Calculations on TaRuCu$_{3}$Pt in #8 (ordered Cm structure with 42% unlike-atom pairs) with DFT-PBEsol yield a density of states within about 0.4 eV of the Fermi level of 0.709 states/eV per atom and an energy relative to the R3m order of 0.781 meV/atom.